DFT results

Compound & Method & Interface separation energy [J/m^2] & Shortest nearest-neighbor distance across the interface [angstrom] & Contact potential Vc [eV] \\
\hline
Pm-3m VRh3(111) on Fm-3m Cu(111), fit 2 & r²SCAN+rVV10 & 3.90 & 2.43 & 0.307 \\